Computed values

cubic cadmium telluride, indium-hydrogen pair (In_Cd–H_i), charge 0, C3v symmetry, local vibrational mode: the highest of 3, mainly a stretch of In-H / r2SCAN meta-GGA / kinetic energy distribution (KED) fraction for the H atom in the defect 0.99 / vibration angle of the defect's H atom from a ⟨111⟩ direction 0 deg